Simulation summary

Li4AsH (#88); PBE+D3; lowest optical phonon at the zone centre (negative if imaginary) 67.54 cm⁻¹
CaYAl8 intermetallic (#65), +1.2% uniaxial strain along [010]; DFT (PBE); volume 21 Å³/atom
ordered BaZr0.5Ti0.5O3 (#123), -0.5% biaxial strain in the (110) plane; PET-OMAD-S (machine-learned potential); volume 13 Å³/atom
α-LiGaO2 (R-3m); DFT (PBE); formation energy -1.9 eV/atom
scandium copper iron sulfide (ScCuFe2S4) (#123); DFT (PBE); calculated band gap 0.0 eV
yttrium scandium indium nitride (YSc2In2N5) (#160); RPBE; electron effective mass 0.58 m_e
GaAl7P8 (Pm), +1% uniaxial strain along [010]; DFT (PBEsol); calculated smallest direct gap 1.587 eV
ordered In0.75Ga0.25Te, 2D sheet, +1.5% biaxial strain in its plane; PET-OMat-S (machine-learned potential); energy relative to the unstrained cell 3.098 meV/atom; mean in-plane stress, positive in tension 0.785 N/m